Calculated properties

monoclinic MgCd2HgS2Se2 (space group Pm, No. 6) | HSEsol+SOC | mean electron mass: 0.14 m_e
orthorhombic Ba4SSe3 (space group Pmmm, No. 47) | TASK (remark: doubtful) | mean electron mass: 0.43 m_e
orthorhombic CsRbLi4AsP (space group Pmm2, No. 25) | r2SCAN | mean electron mass: 0.29 m_e
orthorhombic Sr2PdO4 (space group Cmmm, No. 65) | PBEsol | mean electron mass: 1.74 m_e
trigonal MgBeZn4Se6 (space group P3m1, No. 156) | PBEsol | mean electron mass: 0.12 m_e
In6P5As (space group Pmm2) | PBEsol | mean electron mass: 0.03 m_e
Al5As4Sb (space group I-4m2) | rMGGAC | mean electron mass: 0.36 m_e
tetragonal CsNaMg2P2 (space group P4mm, No. 99) | PBEsol | mean electron mass: 0.19 m_e
Ba3GeO5 (space group P-43m) | r2SCAN | mean electron mass: 0.41 m_e
rhombohedral Hf2PdTe3Se3 (space group R3, No. 146) | r²SCAN+rVV10 (remark: doubtful: the gap is so narrow that the bands may be inverted) | mean electron mass: 0.53 m_e
tetragonal NaPtPS4 (space group I4/mcm, No. 140) | r²SCAN+D3(BJ)-ATM | mean electron mass: 0.51 m_e
RbCdYF6 (space group P312) | r²SCAN+D3(BJ)-ATM | mean electron mass: 0.65 m_e
Ba2AlNbO6 (space group Fm-3m) | N12-SX (remark: doubtful) | mean electron mass: 0.99 m_e
rhombohedral CdZn4S4Te (space group R3m, No. 160) | r2SCAN | mean electron mass: 0.17 m_e
Li2ZnGeTe4 (space group I-4) | BLYP | mean electron mass: 0.54 m_e
tetragonal ScCuTe2 (space group P-42_1m, No. 113) | PBEsol (remark: doubtful: the gap is so narrow that the bands may be inverted) | mean electron mass: 0.33 m_e
triclinic K2In2SiGe3O12 (space group P1, No. 1) | r2SCAN | mean electron mass: 0.36 m_e
tetragonal RbAuS2 (space group P4/mbm, No. 127) | r²SCAN+rVV10 | mean electron mass: 0.65 m_e
SrCaAuSb (space group F-43m) | LDA (VWN) (remark: doubtful) | mean electron mass: 0.32 m_e
rhombohedral Pb2ZrHfO6 (space group R3m, No. 160) | r²SCAN-L | mean electron mass: 0.37 m_e
orthorhombic CsLiTa2O6 (space group Pmm2, No. 25) | PBEsol | mean electron mass: 0.46 m_e
tetragonal Rb3KNa4S4 (space group I4mm, No. 107) | r2SCAN | mean electron mass: 0.31 m_e
cubic MgZrIrIn (space group F-43m, No. 216) | LDA | mean electron mass: 1.06 m_e
Ba2SrO3 (space group Cmcm) | LDA (remark: doubtful) | mean electron mass: 0.59 m_e